{"compound": "In2GaAlO6", "space_group": "R-3", "system": "(11-20) surface, 5.3 Å film", "method": "HSE06@PBE", "CBM depth below vacuum [eV]": 4.53}
{"compound": "BiSbO2Br2", "space_group": "Imma", "method": "PBE+D3(BJ)", "CBM effective mass [m₀]": 0.39}
{"compound": "InGa2N3", "space_group": "Cmc2_1", "system": "(110) face, 9.9 Å film", "method": "PET-MAD-S 1.6 (machine-learned potential)", "surface energy σ [J/m^2]": 1.71}
{"compound": "TiSiGe", "space_group": "Fdd2", "method": "DFT (PBEsol)", "D(E) averaged from about 0.2 eV below to about 0.2 eV above E_F [states/eV per atom]": 0.360}
{"compound": "CoGa3", "space_group": "P4_2/mnm", "system": "(100) face, 9.4 Å film", "method": "DFT (LDA)", "work function φ [eV]": 4.45}
{"compound": "CdHgZnTe3", "space_group": "Imm2", "method": "DFT (r2SCAN)", "hole conductivity effective mass (directional harmonic mean) [m₀]": 0.145}
{"compound": "AgReO4", "space_group": "I4_1/a", "system": "(001) face, 11.3 Å film", "method": "HSE06@PBE", "calculated band gap E_g [eV]": 3.74}
{"compound": "NaLiNb2O6", "space_group": "R3", "system": "neutral O monovacancy (VO) (3-fold site), 40-atom cell", "method": "rev-vdW-DF2", "calculated maximum gap around the Fermi energy [eV]": 2.789, "calculated electronic gap between occupied and empty levels [eV]": 0.093}
{"compound": "ordered Ga0.75Al0.25N", "space_group": "Pm", "method": "GFN1-xTB (tight binding)", "Debye temperature from elastic wave velocities [K]": 468.0}
{"compound": "NdCo2Ge2", "space_group": "I4/mmm", "method": "DFT (PBEsol)", "remark": "not the ground state", "E_form [eV atom⁻¹]": -0.62}
{"compound": "VMoC", "space_group": "I-4m2", "system": "(100) face, 4.2 Å film", "method": "DFT (LDA)", "D(E) averaged from about 0.2 eV below to about 0.2 eV above E_F [states/eV per atom]": 0.990}
{"compound": "MgInAlO4", "space_group": "R3m", "method": "MACE-MPA-0 (machine-learned potential)", "remark": "without LO-TO splitting", "highest-frequency Γ mode without LO–TO splitting [cm^-1]": 670}
{"compound": "MgZn2S3", "space_group": "Cm", "system": "(010) face, 11.5 Å film", "method": "optB88-vdW", "calculated band gap E_g [eV]": 2.62}
{"compound": "NbWS4", "space_group": "Pm", "system": "freestanding sheet, 1 layer", "method": "PBE+D3(BJ)", "ionization energy [eV]": 5.81}
{"compound": "CrNb2CN2", "space_group": "Imm2", "system": "(010) surface, 4.3 Å film", "method": "DFT (PBEsol)", "D(E) averaged from about 0.2 eV below to about 0.2 eV above E_F [states/eV per atom]": 0.525, "spin polarization near the Fermi level [%]": -4.76, "largest atomic spin magnetic moment [μB]": 1.497}
{"compound": "NbTaV2Se8", "space_group": "P-1", "method": "DFT (PBEsol)", "magnetic moment per atom [μB/atom]": 0.26}